{"formula": "amorphous InGaZnO4 with a low mass density of 5.24 g cm⁻³", "case": "Ga atom (bonded to 4 O; 3.27 Å from the defect) at an O vacancy holding one H (charge -1; as H on metal; the missing O was bonded to 1 Ga and 2 Zn; nearest metals Zn at 1.3 Å, Zn at 1.6 Å, Ga at 1.7 Å, In at 3.1 Å and Zn at 3.5 Å)", "xc": "r2SCAN meta-GGA", "remark": "not checked against measurements; a learned potential made the glass; metals trap two of the electrons, and in HSE06 such forms are almost never as stable as charge +1; without the cell's charged background, about 0.2 eV higher per unit of positive charge; with the core hole its sign may differ", "initial-state Ga 1s binding-energy shift (relative to its element's mean in the defect-free film) [eV]": -0.26, "initial-state Ga 1s binding-energy shift (relative to the same atom without the defect) [eV]": -0.09}